First-principles data

r2SCAN on r2SCAN+rVV10 geometries run on freestanding (001)-oriented HfO2 thin film 6 cation layers thick, cut from the ferroelectric orthorhombic Pca2_1 phase, polar axis c, 1×2 cell, with 2 × (OH⁻ added on the positive face and H⁺ added on the negative face), doped with 1 Nb for Hf and 1 N for O per 52 Å² cell, dopants in the outermost cation layer at the polarization's negative face (remark: not checked against measurements) finished: solution energy (taking up monoclinic NbON and giving off monoclinic HfO2) = -0.671 eV per Nb